First-principles data

At the HSE06 hybrid DFT level, the (La_Hf–Ta_Hf) defect complex in ordered Hf0.5Zr0.5O2 [Pc] (polar orthorhombic phase, Hf and Zr in alternate (001) planes, charge +1, spin 1/2, about C1 symmetry, nucleus: Zr with 7 O at 2.03 to 2.29 Å, 4.03 Å from the atom with the most spin) (remark: a lower, rearranged state exists; the isotropic part lacks core polarization) shows a ⁹¹Zr anisotropic hyperfine coupling constant b (A∥ = a + 2b) of -5.39 MHz.

At the PBEsol on HSE06 geometries level, the (Cl_O–Sc_Zr) defect complex in baddeleyite (O2Zr) (charge -1, spin 1/2, on the O site with 3 Zr at a mean 2.09 Å, about C1 symmetry, nucleus: Zr with 7 O at 2.05 to 2.30 Å, 3.29 Å from the atom with the most spin) (remark: hardly checked against measurements for such a metal; the orbital term is left out, and may be large; the isotropic part lacks core polarization) shows a ⁹¹Zr anisotropic hyperfine coupling constant b (A∥ = a + 2b) of -1.11 MHz.